Simulation summary

Compound  Case  Functional  Remark  Shortest bond from adsorbate C to surface Ru [Å]  Shortest bond from adsorbate O to surface Ru [Å]  C-O bond length within the adsorbate [Å]
next CO adsorbed on the (10-15) face of ruthenium with an existing adlayer of 8.9 CO/nm²  1.35 nm² surface supercell  rev-vdW-DF2  the layer rearranges into a higher form than its reference, and a lower one may exist; the search may have missed a lower arrangement of the layer  2.06  2.27  1.29